Calculated properties

3C-silicon carbide was studied in r2SCAN meta-GGA (remark: doubtful: it includes the strain energy of another functional's geometry), where its energy difference ΔE with respect to the P3m1 phase equals -0.79 meV per atom.